Relaxed structures from a DFT study of these cases:
- Ga in place of one Ru atom in the top plane of the Ru(10-11) surface
- Ga in place of one Ru atom 0.3 Å below the Ru(10-11) surface
- Ga in place of one Ru atom 2.3 Å below the Ru(10-11) surface
- Ga in place of one Ru atom 4.4 Å below the Ru(10-11) surface

They can include metastable forms, forms that only their symmetry keeps from distorting, and reference structures, such as a clean host or a free molecule. Many lattices were held, and may come from another functional. Learned potentials proposed many of the starting structures, and made any amorphous part.

A slab (1 Ga and 59 Ru atoms), relaxed in rev-vdW-DF2 with the first 20 atoms held:
60
Lattice="8.3445 0 0 -2.6488 7.9129 0 0 0 24.1" pbc="T T F"
Ru 7.756 1.501 5.5
Ru 5.557 3.083 5.5
Ru 3.358 4.666 5.5
Ru 1.16 6.248 5.5
Ru -1.039 7.831 5.5
Ru 4.023 0.952 5.843
Ru 1.825 2.535 5.843
Ru -0.374 4.117 5.843
Ru 5.772 5.7 5.843
Ru 3.573 7.283 5.843
Ru 5.997 1.376 7.556
Ru 3.798 2.958 7.556
Ru 1.6 4.541 7.556
Ru -0.599 6.123 7.556
Ru 5.547 7.706 7.556
Ru 2.264 0.827 7.899
Ru 0.066 2.41 7.899
Ru 6.212 3.992 7.899
Ru 4.013 5.575 7.899
Ru 1.814 7.158 7.899
Ru 4.24 1.251 9.62
Ru 2.038 2.831 9.617
Ru -0.159 4.418 9.62
Ru 5.987 5.995 9.616
Ru 3.784 7.58 9.616
Ru 0.505 0.702 9.966
Ru 6.651 2.286 9.961
Ru 4.452 3.867 9.957
Ru 2.254 5.449 9.957
Ru 0.056 7.033 9.961
Ru 2.479 1.12 11.661
Ru 0.275 2.706 11.661
Ru 6.43 4.294 11.668
Ru 4.225 5.87 11.668
Ru 2.031 7.461 11.668
Ru 7.091 0.577 12.008
Ru 4.885 2.164 12.026
Ru 2.694 3.743 12.023
Ru 0.501 5.319 12.026
Ru -1.704 6.907 12.008
Ru 0.704 0.978 13.72
Ru 6.87 2.573 13.756
Ru 4.667 4.168 13.761
Ru 2.47 5.749 13.761
Ru 0.259 7.332 13.756
Ru 5.326 0.447 14.094
Ru 3.141 2.027 14.052
Ru 0.925 3.622 14.052
Ru -1.267 5.193 14.093
Ru 4.879 6.778 14.079
Ru 7.34 0.902 15.743
Ru 5.121 2.477 15.744
Ru 0.723 5.642 15.744
Ru -1.474 7.246 15.742
Ru 2.94 4.083 15.773
Ru 3.58 0.325 16.045
Ru -0.828 3.498 16.045
Ru 5.335 5.064 16.023
Ru 3.109 6.666 16.024
Ga 1.415 1.965 16.242

A slab (1 Ga and 59 Ru atoms), relaxed in rev-vdW-DF2 with the first 20 atoms held:
60
Lattice="8.3445 0 0 -2.6488 7.9129 0 0 0 24.1" pbc="T T F"
Ru 7.756 1.501 5.5
Ru 5.557 3.083 5.5
Ru 3.358 4.666 5.5
Ru 1.16 6.248 5.5
Ru -1.039 7.831 5.5
Ru 4.023 0.952 5.843
Ru 1.825 2.535 5.843
Ru -0.374 4.117 5.843
Ru 5.772 5.7 5.843
Ru 3.573 7.283 5.843
Ru 5.997 1.376 7.556
Ru 3.798 2.958 7.556
Ru 1.6 4.541 7.556
Ru -0.599 6.123 7.556
Ru 5.547 7.706 7.556
Ru 2.264 0.827 7.899
Ru 0.066 2.41 7.899
Ru 6.212 3.992 7.899
Ru 4.013 5.575 7.899
Ru 1.814 7.158 7.899
Ru 4.238 1.25 9.62
Ru 2.041 2.836 9.627
Ru -0.16 4.416 9.62
Ru 5.988 5.996 9.612
Ru 3.785 7.581 9.612
Ru 0.509 0.708 9.961
Ru 6.652 2.287 9.96
Ru 4.452 3.864 9.957
Ru 2.251 5.448 9.957
Ru 0.057 7.034 9.96
Ru 2.481 1.127 11.664
Ru 0.281 2.71 11.664
Ru 6.414 4.285 11.68
Ru 4.231 5.877 11.661
Ru 2.028 7.442 11.68
Ru 7.095 0.583 12.011
Ru 4.893 2.154 12.018
Ru 2.697 3.747 12.015
Ru 0.49 5.324 12.018
Ru -1.699 6.913 12.011
Ru 4.659 4.177 13.725
Ru 2.482 5.743 13.725
Ru 0.719 0.999 13.754
Ru 6.853 2.578 13.761
Ru 0.27 7.317 13.761
Ru 5.327 0.446 14.088
Ru 3.11 2.018 14.071
Ru 0.926 3.59 14.07
Ru -1.268 5.194 14.088
Ru 4.88 6.78 14.054
Ru 7.299 0.907 15.751
Ru 5.128 2.497 15.755
Ru 0.739 5.655 15.755
Ru -1.457 7.21 15.75
Ru 3.577 0.314 16.032
Ru 1.344 1.868 16.033
Ru -0.838 3.492 16.032
Ga 2.885 4.008 16.007
Ru 5.279 5.128 16.04
Ru 3.186 6.634 16.04

A slab (1 Ga and 59 Ru atoms), relaxed in rev-vdW-DF2 with the first 20 atoms held:
60
Lattice="8.3445 0 0 -2.6488 7.9129 0 0 0 24.1" pbc="T T F"
Ru 7.756 1.501 5.5
Ru 5.557 3.083 5.5
Ru 3.358 4.666 5.5
Ru 1.16 6.248 5.5
Ru -1.039 7.831 5.5
Ru 4.023 0.952 5.843
Ru 1.825 2.535 5.843
Ru -0.374 4.117 5.843
Ru 5.772 5.7 5.843
Ru 3.573 7.283 5.843
Ru 5.997 1.376 7.556
Ru 3.798 2.958 7.556
Ru 1.6 4.541 7.556
Ru -0.599 6.123 7.556
Ru 5.547 7.706 7.556
Ru 2.264 0.827 7.899
Ru 0.066 2.41 7.899
Ru 6.212 3.992 7.899
Ru 4.013 5.575 7.899
Ru 1.814 7.158 7.899
Ru 4.228 1.249 9.63
Ru 2.045 2.841 9.623
Ru -0.158 4.406 9.63
Ru 5.982 5.996 9.606
Ru 3.787 7.576 9.606
Ru 0.507 0.705 9.961
Ru 6.651 2.283 9.958
Ru 4.455 3.869 9.964
Ru 2.255 5.453 9.964
Ru 0.054 7.032 9.958
Ru 2.49 1.128 11.656
Ru 0.279 2.72 11.656
Ru 6.427 4.285 11.67
Ru 4.232 5.879 11.673
Ru 2.023 7.455 11.67
Ru 7.075 0.563 11.991
Ru 4.899 2.167 12.018
Ru 2.698 3.748 12.027
Ru 0.5 5.334 12.018
Ru -1.712 6.888 11.991
Ga 0.71 0.987 13.715
Ru 6.847 2.595 13.764
Ru 4.682 4.16 13.764
Ru 2.458 5.76 13.764
Ru 0.287 7.316 13.763
Ru 5.349 0.451 14.083
Ru 3.14 2.048 14.105
Ru 0.945 3.628 14.105
Ru -1.27 5.216 14.083
Ru 4.857 6.748 14.075
Ru 7.339 0.927 15.753
Ru 5.129 2.474 15.76
Ru 2.908 4.04 15.763
Ru 0.717 5.649 15.76
Ru -1.45 7.255 15.753
Ru 3.592 0.312 16.031
Ru -0.844 3.505 16.031
Ru 5.327 5.089 16.043
Ru 3.135 6.666 16.043
Ru 1.391 1.933 16.076

A slab (1 Ga and 59 Ru atoms), relaxed in rev-vdW-DF2 with the first 20 atoms held:
60
Lattice="8.3445 0 0 -2.6488 7.9129 0 0 0 24.1" pbc="T T F"
Ru 7.756 1.501 5.5
Ru 5.557 3.083 5.5
Ru 3.358 4.666 5.5
Ru 1.16 6.248 5.5
Ru -1.039 7.831 5.5
Ru 4.023 0.952 5.843
Ru 1.825 2.535 5.843
Ru -0.374 4.117 5.843
Ru 5.772 5.7 5.843
Ru 3.573 7.283 5.843
Ru 5.997 1.376 7.556
Ru 3.798 2.958 7.556
Ru 1.6 4.541 7.556
Ru -0.599 6.123 7.556
Ru 5.547 7.706 7.556
Ru 2.264 0.827 7.899
Ru 0.066 2.41 7.899
Ru 6.212 3.992 7.899
Ru 4.013 5.575 7.899
Ru 1.814 7.158 7.899
Ru 4.232 1.253 9.618
Ru 2.048 2.839 9.595
Ru -0.156 4.427 9.595
Ru 5.991 5.992 9.618
Ru 3.794 7.588 9.627
Ru 0.496 0.681 9.951
Ru 6.635 2.267 9.951
Ru 4.456 3.876 9.962
Ru 2.257 5.454 9.966
Ru 0.064 7.038 9.962
Ru 2.501 1.111 11.678
Ga 0.286 2.715 11.675
Ru 6.407 4.306 11.677
Ru 4.242 5.864 11.668
Ru 2.016 7.466 11.667
Ru 7.08 0.56 12.004
Ru 4.901 2.164 12.019
Ru 2.715 3.761 12.031
Ru 0.508 5.351 12.03
Ru -1.7 6.916 12.018
Ru 0.728 0.988 13.781
Ru 6.853 2.585 13.782
Ru 4.678 4.164 13.771
Ru 2.464 5.739 13.751
Ru 0.266 7.34 13.771
Ru 5.326 0.441 14.084
Ru 3.125 2.029 14.086
Ru 0.953 3.64 14.112
Ru -1.265 5.189 14.087
Ru 4.875 6.772 14.084
Ru 7.318 0.89 15.741
Ru 5.139 2.482 15.737
Ru -1.473 7.243 15.736
Ru 2.933 4.069 15.765
Ru 0.731 5.654 15.765
Ru 3.575 0.333 16.04
Ru 1.374 1.912 16.049
Ru -0.82 3.489 16.049
Ru 5.33 5.076 16.04
Ru 3.118 6.649 16.038
